Computed values

Calculations on Ga2InSb3 in P63mc with HSE06 (remark: doubtful: the step to a band edge, which was taken from another method's bands, may not hold here) yield a calculated VBM–CBM gap of 0.0 eV. Calculations on Cd3P2 in Ia-3 with PBE yield a calculated VBM–CBM gap of 0.0 eV. In the lab, Cd3P2 (tetragonal, P42/nmc) shows a band gap of 0.55 eV (low (cryogenic) temperature).